First-principles data

| crystal | symmetry | method | calculated energy gap [eV] |
|---|---|---|---|
| Ag<sub>2</sub>MgGeTe<sub>4</sub> | I-4 | HSE06 hybrid DFT | 1.09 |
| HfTe3 | P21/m | r2SCAN+D4 | 0.00 |